{"formula": "BrO3Rb", "sg": "R3m, no. 160", "case": "fixed CsO3Br cell", "xc": "DFT-PBEsol", "remark": "without LO-TO splitting", "ω_max(Γ) [cm^-1]": 778}